First-principles data

Crystal & Symmetry & Case & Functional & Remark & Result \\
\hline
LaPtSn2Si & I4mm & - & HSE06 hybrid DFT & - & bulk elastic modulus 95 GPa \\
chalcopyrite magnesium germanium phosphide & - & under biaxial strain of +3% in the (001) plane & r2SCAN meta-GGA & - & conduction-band effective mass 0.37 m_0 \\
orthorhombic YSn$_2$ & Cmcm & under biaxial strain of -1.2% in the (001) plane & DFT-LDA & - & DOS within ~0.2 eV of E$_F$ 0.417 states/eV per atom; energy relative to the unstrained structure 2.807 meV atom⁻¹; average in-plane stress (σ$_{xx}$ + σ$_{yy}$)/2 (tensile > 0) -1.498 GPa \\
SrNbPO2 & P4/mmm & - & MACE-MPA-0 (machine-learned potential) & without LO-TO splitting & highest-frequency Γ mode without LO–TO splitting 308 cm^-1 \\